## clean wz-ZnO(10-10) surface, surface Zn atom (bonded to 3 O, and to C of the adsorbate; 0.2 Å above the adsorbate-free surface's top heavy atom) beside the adsorbed product of the step ZnEt2 → ZnEt* + Et*, coverage 0.75 per nm²
r²SCAN+rVV10 results
remark: the product may have lower forms
smallest bonded Zn–O distance: 2.01 angstrom
max. Zn-O bond distance: 2.10 angstrom
zinc–carbon bond distance to the adsorbate: 1.98 angstrom